α-AlF3(01-12) at its sixfold-coordinated site, top Al atom (originally bonded to 6 F) carrying 2 N2H4, surface area of 1.92 nm² per cell by r2SCAN+rVV10 (remark: a state may be metastable) → Bader charge on Al 2.61 e, total Bader charge on the ligands 0.10 e, displacement of the Al atom away from the surface 1.40 Å, minimum Al-surface bond length 1.83 Å, number of surface bonds retained by the Al atom 3
surface-fluorinated α-Al2O3(0001), 10.2 F nm⁻², top Al atom (originally bonded to 3 F and 3 O) carrying 2 CH3CN, on a reconstructed surface, cell area 1.37 nm² by r2SCAN+rVV10 (remark: a state may be metastable; the surface has many rebuilt forms, and lower ones may exist) → Bader charge on Al 2.61 e, total Bader charge on the ligands 0.07 e, displacement of the Al atom away from the surface 0.11 Å, minimum Al-surface bond length 1.77 Å, number of surface bonds retained by the Al atom 4
alpha-MoO3 in Pnma, interstitial Al by r2SCAN+rVV10 (remark: this charge state isn't settled) → QTAIM charge of the Al atom with the defect in the +3 charge state 2.60 e, QTAIM charge of the Al atom with the defect in the +1 charge state 2.58 e